Simulation summary

Crystal, Symmetry, System, Functional, Remark, Result
RbK2IrH6, Fm-3m, "neutral H vacancy (V_{H}), 30-atom simulation cell", HSE06 hybrid DFT, -, total magnetic moment per cell 1 μ_B; max. atomic spin moment m_s 0.342 μ_B
wolframite-type ScTaO4, P2/c, "Zn substituting for Sc, 1 in 4", HSE06 hybrid DFT, -, substitutional energy 8.9 eV
Sc2As, P4/nmm, "(001) slab, 14.8 Å slab", DFT (PBEsol), -, surface formation energy 1.2 J/m2
RbNaPtF6, P312, "neutral F vacancy (V_{F}), 27-atom simulation cell", HSE06 hybrid DFT, -, theoretical largest eigenvalue gap in the neighborhood of the Fermi level 3.294 eV; theoretical E_LUMO − E_HOMO 3.294 eV; total magnetic moment per cell 1 μ_B; max. atomic spin moment m_s 0.658 μ_B
CsZn4P3, P4/mmm, "Ba dopant on a Cs site (Ba_{Cs}), sublattice concentration 1/4", r²SCAN+SOC, -, theoretical E_LUMO − E_HOMO 0.000 eV
TaFe2Al, P4/mmm, "Si dopant on an Al site (Si_{Al}), sublattice concentration 1/8", r²SCAN+rVV10, -, substitutional energy 0.1 eV
GeSc2Te4, I-4m2, "(100) slab, 5.8 Å slab", PET-OMat-S (machine-learned potential), -, surface formation energy 0.1 J/m2
Y4ZnSe3, Pm-3m, "Ni substituting for Zn, 1 in 4", MACE-MPA-0 (machine-learned potential), -, substitutional energy 0.2 eV
Cd3Hg2SeTe4, Imm2, -, r2SCAN meta-GGA, -, hole conductivity effective mass (directional harmonic mean) 0.105 mₑ
SrAgCrTe3, P21/m, "(001) slab, 9.4 Å slab", PBEsol+U, doubtful: it includes the strain energy of another functional's geometry, surface formation energy 0.4 J/m2
Nb2VMo, F-43m, "Zr substituting for V, 1 in 8", DFT (PBEsol), -, substitutional energy 0.4 eV
RhNi3Si2, Pmc21, -, WC, doubtful: it includes the strain energy of another functional's geometry, formation energy from the elements -0.7 eV per atom
CsNa2TaSe4, I-42m, -, MACE-MPA-0 (machine-learned potential), -, shear modulus (VRH average) 7.78 GPa; E_VRH 20.49 GPa; elastic constant C11 33.32 GPa; elastic constant C12 16.14 GPa; elastic constant C13 12.90 GPa; elastic constant C33 22.57 GPa
Y3Al5O12 garnet, -, "Zr dopant on an Y site (Zr_{Y}), sublattice concentration 1/12", r²SCAN+rVV10, -, substitutional energy 2.2 eV
As2OSeS, C2/m, -, r²SCAN+rVV10, doubtful: it includes the strain energy of another functional's geometry, As2OS2–As2OSe2 mixing energy (C2/m endmembers as reference) -4.792 meV/atom
Mg2Sc2Ir4B, I4/mmm, -, r2SCAN meta-GGA, -, volume per atom 15 A^3/atom
K2NaCrH6, Fm-3m, "(110) slab, 8.5 Å slab", r2SCAN meta-GGA, -, surface formation energy 0.5 J/m2
Sc4CoNi3, P4/mmm, "Fe dopant on a Ni site (Fe_{Ni}) (site 2 of 2), sublattice concentration 1/12", r2SCAN meta-GGA, doubtful, total magnetic moment per cell 5.548 μ_B
Sr3Ag8In3, C2/m, "neutral In vacancy (V_{In}) (next to 6 Ag and 2 In), 28-atom cell, μ_i = μ_i(pure element)", TM, doubtful: it includes the strain energy of another functional's geometry, E_form 1.4 eV
ordered Hg0.5Zn0.5S, Pmc21, "(010) slab, 13.8 Å slab", DFT (PBEsol), -, electron affinity (EA) 4.7 eV
ScHf2Zn9, C2/m, "Ga dopant on a Zn site (Ga_{Zn}) (site 2 of 3), sublattice concentration 1/27", N12, doubtful: it includes the strain energy of another functional's geometry, substitutional energy -0.3 eV
MgCdZnSe3, Imm2, "(010) slab, 6.2 Å slab", PBEsol+D3, -, electron affinity (EA) 3.9 eV
In2CuGa, P4/mmm, -, r2SCAN meta-GGA, -, ρ 7.698 g cm⁻³; average nearest-neighbor distance ⟨d_NN⟩ 2.985 angstrom; mean separation ⟨d⟩ between indium and its 12 closest neighbors 3.030 angstrom; mean separation ⟨d⟩ between copper and its 12 closest neighbors 3.030 angstrom
ScInZnSe3, Cmcm, "(110) slab, 11.2 Å slab", HSE06 hybrid DFT, -, theoretical smallest valence-to-conduction band gap at the same k-point 2.483 eV